- rhombohedral Ba5Se3Cl4 [R-3m]: r²SCAN, of the electrons alone birefringence 0.065, refractive index (RI) 1.941
- orthorhombic AlCuLi2As2 [Ibam]: r²SCAN+rVV10 mean atomic volume 16.6 A^3/atom
- monoclinic Sr2Na2TeS4 [C2/m]: DFT-r2SCAN ε(0) 21.0
- tetragonal OsTcWSc [P4/nmm]: DFT-r2SCAN ρ(300 K) 10.3 μΩ·cm
- hexagonal Ga3O6B [P63/m]: DFT-r2SCAN D_calc 5.20 g cm⁻³, cohesive energy (E_coh) 5.36 eV/atom
- tetragonal Tl3MgBa [I-4m2], wavelength: 250, thickness: 10: DFT-PBEsol b* value 0.00, CIELAB chroma 0.00, solar absorptivity of a planar surface 37 %, visible light transmittance of a film 10 nm thick 23 %, width of the hyperbolic energy window 0.00 eV, reflectivity difference ΔR between polarisations at λ = 250 nm 20 points
- cubic RhMgSb [F-43m]: DFT-r2SCAN D_calc 6.93 g cm⁻³, E_compound − E_competing phases 31 meV/atom, cohesive energy (E_coh) 3.81 eV/atom, N(EF) 0.56 per eV per atom
- rhombohedral CrAgSe2 [R3m]: r²SCAN, averaged at 300 K ⟨mh*⟩ 0.99 m_0
- orthorhombic PbGeS3 [Pnma]: DFT-r2SCAN high-frequency dielectric constant ε∞ 10.05, wavenumber of the softest optical phonon 31 cm^-1, max. Gamma-point phonon frequency (incl. LO/TO splitting) 347 cm^-1, refractive index for light polarised along the slowest principal axis 3.29, average Born effective charge of Ge 4.16 e
- tetragonal BiMnRb [P4/nmm]: r²SCAN+rVV10 ΔHf -0.38 eV/atom
- orthorhombic GaAgS2 [C222], temperature: 300: Boltzmann equation in PET-MAD, on a structure that the potential relaxed and DFT didn't average lattice thermal conductivity at room temperature from the Boltzmann transport equation with a machine-learned potential 0.78 W/m·K, MLIP-BTE lattice thermal conductivity κL in the best-conducting direction at room temperature 0.96 W/m·K, lattice thermal conductivity along the least conductive direction at room temperature (BTE, machine-learned potential) 0.66 W/m·K, lattice thermal conductivity anisotropy ratio κ_max/κ_min at room temperature (BTE, machine-learned potential) 1.45, average isotopically pure lattice thermal conductivity at room temperature (BTE, machine-learning potential) 0.79 W/m·K, average phonon linewidth-to-frequency ratio at room temperature from the Boltzmann transport equation with a machine-learned interatomic potential 3.9 %; vs lab value: GaAgS2 (chalcopyrite, I-42d): thermal conductivity = 1.4 W/(m K)
- tetragonal PdNaH [P4/mmm]: DFT-PBEsol calculated Eg 0.00 eV
- orthorhombic LaSi2P6 [Cmc21]: r²SCAN+rVV10 with independent particles and HSE06's gap IPA optical dielectric constant 10.90, spread of the absorption onset energy E_onset between polarisations 0.45 eV, photovoltaic efficiency limit for an absorber thickness of 500 nm 27.0 %, α at λ = 589 nm 4.05 per μm
- ZrNiP [Pnma]: DFT-r2SCAN solar absorptivity of a planar surface 49 %, negative of the ratio of the real to the imaginary part of the permittivity at 633 nm 0.00, optical reflectivity at a wavelength of 633 nm 50 %, reflectivity difference ΔR between polarisations at λ = 633 nm 10 points, plasma frequency anisotropy ωp,mid/ωp,max along the principal axes 0.87
- orthorhombic ScGe [Cmcm]: DFT-r2SCAN D_calc 5.12 g cm⁻³, E_compound − E_competing phases -40 meV/atom, cohesive energy (E_coh) 4.84 eV/atom, N(EF) 0.47 per eV per atom
- orthorhombic PbSr3S4 [Pmmm]: DFT-HSE06 net magnetic moment μ 0.00 μB per atom
- ReZn [P-6m2]: anisotropic Eliashberg theory in r²SCAN Tc within anisotropic Migdal-Eliashberg theory at the r2SCAN level 6.7 K
- orthorhombic Na5PS4I2 [Amm2]: r²SCAN+rVV10 bulk modulus K 20 GPa
- orthorhombic KTe3 [Cmcm]: r²SCAN+rVV10, from the optical spectrum plasma frequency of the conduction electrons 7.31 eV
- orthorhombic AlFrSi2O6 [C2221]: DFT-r2SCAN ΔHf -3.01 eV/atom
- AgI [F-43m]: r²SCAN+rVV10 D_calc 5.63 g cm⁻³, E_compound − E_competing phases 22 meV/atom, cohesive energy (E_coh) 2.56 eV/atom; vs lab value: density = 5.67 g/cm³ (miersite, calculated from X-ray cell); AgI (phase not stated): cohesive energy = 2.348 eV per atom (experimental atomization energy per formula unit)
- hexagonal NaSH [P63mc]: DD-RSH-CAM calculated bandgap difference (lowest direct − fundamental, DD-RSH-CAM) 0.00 eV
- rhombohedral Al2MgTe3Se [R3m]: r²SCAN+rVV10 mean atomic volume 29.3 A^3/atom
- Tl2TeO3 [P3], temperature: 300, carriers: holes, doping: 19: strained cells' stresses (r²SCAN+rVV10) longitudinal elastic modulus (AMSET input) 36 GPa
- trigonal AgK3Cl2 [P-3m1]: r²SCAN+rVV10 D_calc 2.49 g cm⁻³, E_compound − E_competing phases 110 meV/atom, cohesive energy (E_coh) 2.84 eV/atom
- IrSbS [Pmn21]: DFT-HSE06 calculated Eg 1.25 eV
- TlSbS2 [Pm]: rev-vdW-DF2 D_calc 5.96 g cm⁻³, E_compound − E_competing phases 34 meV/atom; vs lab value: TlSbS2 (weissbergite, P-1): density = 5.79 g/cm³
- D022 Al3Ti: PET-MAD scaled to r²SCAN, in a cluster expansion on structures that the potential relaxed and DFT didn't order–disorder transition temperature from an MLIP-based cluster expansion scaled to DFT 3410 K, temperature at which the structure becomes fully disordered in a machine-learning potential's cluster expansion, rescaled to DFT 3480 K, antisite fraction at 1000 K (MLIP cluster expansion scaled to DFT) 0.0 %, ordering energy from an MLIP-based cluster expansion, scaled to DFT 208 meV/atom
- orthorhombic CuRbS [Pnma]: r²SCAN+rVV10 D_calc 3.15 g cm⁻³, cohesive energy (E_coh) 3.51 eV/atom
- tetragonal Nb4Rb2O5F2 [I4/mmm]: DFT-PBEsol ω_log 28.9 meV, electron–phonon coupling constant times mean square phonon energy 265 meV²
- Sr2YPaO6 [Fm-3m]: DFT-r2SCAN (remark: or more) conduction-band effective mass 50.00 m_0
- orthorhombic RuAsP [Pmn21]: r²SCAN+rVV10 calculated Eg 0.50 eV; vs lab value: RuAsP (phase not stated): band gap = 0.8 eV